First-principles data

Q: What does r²SCAN give for an ordered alloy with carbon at a site fraction x = 1/8 on the arsenic sublattice of gallium(III) arsenide in No. 216 (neutral Ga8As7C cell of symmetry F-43m, in tension along [111], other stresses relaxed)?
A: The true tensile stress (at 1% tensile strain) is 1.25 GPa, the true tensile stress (at 2.5% tensile strain) is 3.06 GPa, the true tensile stress (at 5% tensile strain) is 6.01 GPa, the true tensile stress (at 7.5% tensile strain) is 8.64 GPa, the true tensile stress (at 10% tensile strain) is 10.8 GPa and the true tensile stress (at 12.5% tensile strain) is 11.9 GPa.

Q: What does r²SCAN give for cubic aluminium in No. 225 (in uniaxial strain normal to (110), lateral lattice held)?
A: The true tensile stress (at 1.2% tensile strain) is 1.71 GPa, the true tensile stress (at 3% tensile strain) is 3.89 GPa, the true tensile stress (at 6% tensile strain) is 6.75 GPa, the true tensile stress (at 9% tensile strain) is 8.68 GPa, the true tensile stress (at 12% tensile strain) is 9.99 GPa and the true tensile stress (at 15% tensile strain) is 10.8 GPa.

Task: estimate the r²SCAN result for cubic elemental silicon in No. 227 (under a constant hydrostatic pressure of 8 GPa, in tension along [111], other stresses relaxed, stress and strain counted from the hydrostatic state).
Answer: true tensile stress (at 15% tensile strain) 26.8 GPa, true tensile stress (at 17.5% tensile strain) 28.7 GPa, true tensile stress (at 20% tensile strain) 29.7 GPa, true tensile stress (at 22.5% tensile strain) 29.8 GPa, true tensile stress (at 25% tensile strain) 29.2 GPa and true tensile stress (at 27.5% tensile strain) 28.4 GPa

Task: estimate the r²SCAN result for hexagonal tantalum mononitride in No. 187 (WC-type structure, under a constant hydrostatic pressure of 4 GPa, in tension along [0001], other stresses relaxed, stress and strain counted from the hydrostatic state).
Answer: true tensile stress (at 1% tensile strain) 8.13 GPa, true tensile stress (at 2.5% tensile strain) 19.7 GPa, true tensile stress (at 5% tensile strain) 37.3 GPa, true tensile stress (at 7.5% tensile strain) 53.1 GPa, true tensile stress (at 10% tensile strain) 67.2 GPa and true tensile stress (at 12.5% tensile strain) 79.6 GPa